Simulation summary

[optB88-vdW] In6Ir4Ba [I-42m], (100) slab, film thickness 10.5 Å: calculated bandgap = 0.00 eV
[PBEsol] ZrTi4Ir [C2/m], (100) surface, 8.1 Å film: workfunction = 3.58 eV
[SOGGA] SnZnRh [F-43m], Zn(i) (q = 0) defect, 24-atom simulation cell: electronic DOS in a window of about ±0.4 eV centered on the Fermi energy = 0.421 states/eV per atom
[PBEsol+DMFT] Ta2Co3Au2 [R-3m]: highest long-lived on-site d-electron moment in the paramagnetic (PM) phase = 0.512 Bohr magnetons, highest instantaneous on-site magnetic moment of the d electrons = 1.513 Bohr magnetons, ratio of the quasiparticle effective mass to the band mass = 1.402
[r²SCAN] In2Ni6C [P4/mmm], Cl(C) defect, 1 of 4 replaced: length of lattice vector a = 3.845 Å, c-axis lattice parameter = 7.533 Å, ⟨d⟩ from the doped site to its 6 NNs = 2.312 Å, relative variation of the volume per atom = 3.809 %
[PBEsol] PtRu6 [R-3m]: single-crystal elastic constant C33 = 643.3 GPa, single-crystal elastic constant C44 = 165.1 GPa, Hill-averaged Poisson ratio = 0.259, speed of sound (longitudinal, polycrystalline) = 6.481 km/s, aggregate shear-wave velocity V_S = 3.698 km/s, Debye temperature Θ_D from the average sound velocity = 512.5 K
[HSE06] NiPtZr2Ge4 [Pm]: electronic DOS in a window of about ±0.4 eV centered on the Fermi energy = 0.331 states/eV per atom
[LDA] D019 YMg3 [P63/mmc]: electronic DOS in a window of about ±0.4 eV centered on the Fermi energy = 0.793 states/eV per atom
[r²SCAN+rVV10] MoOCl4 [I4]: average volume per atom = 22.8 A^3/atom
[HSE06] ZnHf4N2S [P-6m2], Va(S) (q = 0) defect, 32-atom simulation cell: electronic DOS in a window of about ±0.4 eV centered on the Fermi energy = 0.274 states/eV per atom
[r²SCAN] AlSr3O [Pm-3m]: bulk modulus B = 43 GPa
[PBEsol] Y4Al4O11 [Pm], neutral Al interstitial, 38-atom cell: net spin magnetic moment per cell = 1 Bohr magnetons, highest spin moment of any atom = 0.068 Bohr magnetons